DFT (r2SCAN) gives Nb5Ru10ZnB4 in P4/m (remark: metallic, and in good metals electrons carry most of the heat) a Pugh's ratio B/G of 1.91, a longitudinal acoustic velocity of 6.83 km s⁻¹, a shear wave velocity of 3.79 km s⁻¹, an average elastic wave velocity vm of 4.22 km s⁻¹, a θD of 535 K and a minimum lattice thermal conductivity of 1.4 W/mK.
DFT (r2SCAN) predicts that RhCu4Au3 in I4/mmm (remark: metallic, and in good metals electrons carry most of the heat) has a Pugh's ratio B/G of 3.70, a longitudinal acoustic velocity of 4.06 km s⁻¹, a shear wave velocity of 1.81 km s⁻¹, an average elastic wave velocity vm of 2.04 km s⁻¹, a θD of 252 K and a minimum lattice thermal conductivity of 0.74 W/mK.
r²SCAN+rVV10 gives Li2HPO3·H2O in P21/c a Pugh's ratio B/G of 1.75, a longitudinal acoustic velocity of 5.55 km s⁻¹, a shear wave velocity of 3.16 km s⁻¹, an average elastic wave velocity vm of 3.51 km s⁻¹, a θD of 497 K and a minimum lattice thermal conductivity of 1.5 W/mK.
DFT (r2SCAN) gives Ba3Pt7Ag2 in R-3m, rhombohedral (remark: metallic, and in good metals electrons carry most of the heat) a Pugh's ratio B/G of 2.82, a longitudinal acoustic velocity of 3.62 km s⁻¹, a shear wave velocity of 1.78 km s⁻¹, an average elastic wave velocity vm of 2.00 km s⁻¹, a θD of 216 K and a minimum lattice thermal conductivity of 0.53 W/mK.
DFT (r2SCAN) predicts that Ta4NiSi in I422 (remark: metallic, and in good metals electrons carry most of the heat) has a Pugh's ratio B/G of 1.75, a longitudinal acoustic velocity of 5.36 km s⁻¹, a shear wave velocity of 3.05 km s⁻¹, an average elastic wave velocity vm of 3.40 km s⁻¹, a θD of 403 K and a minimum lattice thermal conductivity of 1.0 W/mK.
DFT (r2SCAN) gives Ba2CaCu2HgO6 in P4/mmm, tetragonal a Pugh's ratio B/G of 2.60, a longitudinal acoustic velocity of 4.55 km s⁻¹, a shear wave velocity of 2.29 km s⁻¹, an average elastic wave velocity vm of 2.57 km s⁻¹, a θD of 304 K and a minimum lattice thermal conductivity of 0.80 W/mK.
DFT (r2SCAN) predicts that anatase-type ZrO2 has a Pugh's ratio B/G of 4.68, a longitudinal acoustic velocity of 7.08 km s⁻¹, a shear wave velocity of 2.88 km s⁻¹, an average elastic wave velocity vm of 3.27 km s⁻¹, a θD of 400 K and a minimum lattice thermal conductivity of 1.2 W/mK. Experimentally, ZrO2 (phase not stated) has a longitudinal speed of sound of 7020 m/s, or 7.02 km/s (ceramic, sample density 5.70 g/cm3) and a transverse speed of sound of 3660 m/s (ceramic, sample density 5.70 g/cm3).
DFT (r2SCAN) predicts that Ni2VAl in P4/mmm, tetragonal (remark: metallic, and in good metals electrons carry most of the heat) has a Pugh's ratio B/G of 1.81, a longitudinal acoustic velocity of 6.90 km s⁻¹, a shear wave velocity of 3.89 km s⁻¹, an average elastic wave velocity vm of 4.33 km s⁻¹, a θD of 563 K and a minimum lattice thermal conductivity of 1.6 W/mK. In experiments on Ni2VAl (Heusler, Fm-3m), the Debye temperature is 358 K.
DFT (r2SCAN) predicts that V4Zn in I4/mmm, tetragonal (remark: metallic, and in good metals electrons carry most of the heat) has a Pugh's ratio B/G of 2.75, a longitudinal acoustic velocity of 5.56 km s⁻¹, a shear wave velocity of 2.75 km s⁻¹, an average elastic wave velocity vm of 3.09 km s⁻¹, a θD of 384 K and a minimum lattice thermal conductivity of 1.1 W/mK.
DFT (r2SCAN) gives ScZrIr6 in P4/mmm, tetragonal (remark: metallic, and in good metals electrons carry most of the heat) a Pugh's ratio B/G of 1.97, a longitudinal acoustic velocity of 5.14 km s⁻¹, a shear wave velocity of 2.83 km s⁻¹, an average elastic wave velocity vm of 3.15 km s⁻¹, a θD of 378 K and a minimum lattice thermal conductivity of 0.98 W/mK.
DFT (r2SCAN) gives Ta2Al4C5 in R-3m, rhombohedral (remark: metallic, and in good metals electrons carry most of the heat) a Pugh's ratio B/G of 1.45, a longitudinal acoustic velocity of 7.73 km s⁻¹, a shear wave velocity of 4.63 km s⁻¹, an average elastic wave velocity vm of 5.13 km s⁻¹, a θD of 682 K and a minimum lattice thermal conductivity of 1.9 W/mK.
DFT (r2SCAN) predicts that La4Cu2O in I4/mmm, tetragonal (remark: metallic, and in good metals electrons carry most of the heat) has a Pugh's ratio B/G of 2.81, a longitudinal acoustic velocity of 3.79 km s⁻¹, a shear wave velocity of 1.86 km s⁻¹, an average elastic wave velocity vm of 2.09 km s⁻¹, a θD of 211 K and a minimum lattice thermal conductivity of 0.48 W/mK.
DFT (r2SCAN) predicts that ScHfZr2N in P4/mmm, tetragonal (remark: metallic, and in good metals electrons carry most of the heat) has a Pugh's ratio B/G of 1.86, a longitudinal acoustic velocity of 5.50 km s⁻¹, a shear wave velocity of 3.08 km s⁻¹, an average elastic wave velocity vm of 3.42 km s⁻¹, a θD of 383 K and a minimum lattice thermal conductivity of 0.92 W/mK.
r²SCAN+rVV10 gives C8H22N8NiO10 in P-1, triclinic a Pugh's ratio B/G of 2.59, a longitudinal acoustic velocity of 4.82 km s⁻¹, a shear wave velocity of 2.43 km s⁻¹, an average elastic wave velocity vm of 2.73 km s⁻¹, a θD of 408 K and a minimum lattice thermal conductivity of 1.4 W/mK.
DFT (r2SCAN) predicts that MnCr2HfS6 in R3, rhombohedral has a Pugh's ratio B/G of 1.90, a longitudinal acoustic velocity of 5.62 km s⁻¹, a shear wave velocity of 3.12 km s⁻¹, an average elastic wave velocity vm of 3.48 km s⁻¹, a θD of 391 K and a minimum lattice thermal conductivity of 0.94 W/mK.
r²SCAN+rVV10 gives alpha-V2O5 a Pugh's ratio B/G of 1.99, a longitudinal acoustic velocity of 6.15 km s⁻¹, a shear wave velocity of 3.37 km s⁻¹, an average elastic wave velocity vm of 3.76 km s⁻¹, a θD of 484 K and a minimum lattice thermal conductivity of 1.3 W/mK.
DFT (r2SCAN) gives ordered Hf0.25Ti0.75P in P3m1, trigonal (remark: metallic, and in good metals electrons carry most of the heat) a Pugh's ratio B/G of 1.52, a longitudinal acoustic velocity of 6.90 km s⁻¹, a shear wave velocity of 4.08 km s⁻¹, an average elastic wave velocity vm of 4.52 km s⁻¹, a θD of 533 K and a minimum lattice thermal conductivity of 1.3 W/mK.
r²SCAN+rVV10 predicts that C11H7Co2N3O7 in P-1, triclinic has a Pugh's ratio B/G of 2.03, a longitudinal acoustic velocity of 5.48 km s⁻¹, a shear wave velocity of 2.99 km s⁻¹, an average elastic wave velocity vm of 3.33 km s⁻¹, a θD of 463 K and a minimum lattice thermal conductivity of 1.4 W/mK.
DFT (r2SCAN) predicts that Y3Mg2Ru in Cmmm, orthorhombic (remark: metallic, and in good metals electrons carry most of the heat) has a Pugh's ratio B/G of 1.94, a longitudinal acoustic velocity of 4.50 km s⁻¹, a shear wave velocity of 2.49 km s⁻¹, an average elastic wave velocity vm of 2.77 km s⁻¹, a θD of 282 K and a minimum lattice thermal conductivity of 0.62 W/mK.
DFT (r2SCAN) predicts that skutterudite IrP3 in Im-3 has a Pugh's ratio B/G of 1.44, a longitudinal acoustic velocity of 6.97 km s⁻¹, a shear wave velocity of 4.19 km s⁻¹, an average elastic wave velocity vm of 4.63 km s⁻¹, a θD of 544 K and a minimum lattice thermal conductivity of 1.3 W/mK.
DFT (r2SCAN) gives Li2Cu2O(SO4)2 in P4_2, tetragonal a Pugh's ratio B/G of 1.58, a longitudinal acoustic velocity of 4.76 km s⁻¹, a shear wave velocity of 2.79 km s⁻¹, an average elastic wave velocity vm of 3.09 km s⁻¹, a θD of 406 K and a minimum lattice thermal conductivity of 1.1 W/mK.
DFT (r2SCAN) gives YAgAu2 in Fm-3m (remark: metallic, and in good metals electrons carry most of the heat) a Pugh's ratio B/G of 6.63, a longitudinal acoustic velocity of 3.17 km s⁻¹, a shear wave velocity of 1.12 km s⁻¹, an average elastic wave velocity vm of 1.28 km s⁻¹, a θD of 140 K and a minimum lattice thermal conductivity of 0.41 W/mK.
DFT (r2SCAN) gives Ca2YZn2 in P4/mbm, tetragonal (remark: metallic, and in good metals electrons carry most of the heat) a Pugh's ratio B/G of 1.81, a longitudinal acoustic velocity of 4.25 km s⁻¹, a shear wave velocity of 2.40 km s⁻¹, an average elastic wave velocity vm of 2.67 km s⁻¹, a θD of 264 K and a minimum lattice thermal conductivity of 0.55 W/mK.
r²SCAN+U predicts that CoCrSbO6 in P42nm has a Pugh's ratio B/G of 2.06, a longitudinal acoustic velocity of 7.76 km s⁻¹, a shear wave velocity of 4.21 km s⁻¹, an average elastic wave velocity vm of 4.70 km s⁻¹, a θD of 650 K and a minimum lattice thermal conductivity of 1.9 W/mK.
DFT (r2SCAN) gives Ta3Mn8Al in P3m1, trigonal (remark: metallic, and in good metals electrons carry most of the heat) a Pugh's ratio B/G of 1.21, a longitudinal acoustic velocity of 5.08 km s⁻¹, a shear wave velocity of 3.19 km s⁻¹, an average elastic wave velocity vm of 3.51 km s⁻¹, a θD of 437 K and a minimum lattice thermal conductivity of 1.1 W/mK.
DFT (r2SCAN) gives alpha-Pb3V2O8 a Pugh's ratio B/G of 1.71, a longitudinal acoustic velocity of 3.08 km s⁻¹, a shear wave velocity of 1.76 km s⁻¹, an average elastic wave velocity vm of 1.96 km s⁻¹, a θD of 235 K and a minimum lattice thermal conductivity of 0.60 W/mK.
DFT (r2SCAN) gives Ag2ZnPdF6 in P2_1/c, monoclinic a Pugh's ratio B/G of 4.02, a longitudinal acoustic velocity of 3.81 km s⁻¹, a shear wave velocity of 1.65 km s⁻¹, an average elastic wave velocity vm of 1.86 km s⁻¹, a θD of 233 K and a minimum lattice thermal conductivity of 0.70 W/mK.
DFT (r2SCAN) gives monoclinic GdAl3(BO3)4 in C2, monoclinic a Pugh's ratio B/G of 2.23, a longitudinal acoustic velocity of 8.64 km s⁻¹, a shear wave velocity of 4.58 km s⁻¹, an average elastic wave velocity vm of 5.12 km s⁻¹, a θD of 731 K and a minimum lattice thermal conductivity of 2.3 W/mK.
DFT (r2SCAN) gives Ta3C in R-3m, rhombohedral (remark: metallic, and in good metals electrons carry most of the heat) a Pugh's ratio B/G of 4.62, a longitudinal acoustic velocity of 4.53 km s⁻¹, a shear wave velocity of 1.86 km s⁻¹, an average elastic wave velocity vm of 2.10 km s⁻¹, a θD of 253 K and a minimum lattice thermal conductivity of 0.75 W/mK.
DFT (r2SCAN) gives CaLaCu2O5 in P4/mmm, tetragonal a Pugh's ratio B/G of 1.82, a longitudinal acoustic velocity of 6.42 km s⁻¹, a shear wave velocity of 3.61 km s⁻¹, an average elastic wave velocity vm of 4.02 km s⁻¹, a θD of 531 K and a minimum lattice thermal conductivity of 1.5 W/mK.
DFT (r2SCAN) predicts that BaPd2Zn2 in I4/mmm, tetragonal (remark: metallic, and in good metals electrons carry most of the heat) has a Pugh's ratio B/G of 3.26, a longitudinal acoustic velocity of 3.59 km s⁻¹, a shear wave velocity of 1.67 km s⁻¹, an average elastic wave velocity vm of 1.89 km s⁻¹, a θD of 203 K and a minimum lattice thermal conductivity of 0.50 W/mK.
DFT (r2SCAN) predicts that NbSbO5 in C2/c has a Pugh's ratio B/G of 2.02, a longitudinal acoustic velocity of 7.68 km s⁻¹, a shear wave velocity of 4.20 km s⁻¹, an average elastic wave velocity vm of 4.68 km s⁻¹, a θD of 605 K and a minimum lattice thermal conductivity of 1.7 W/mK.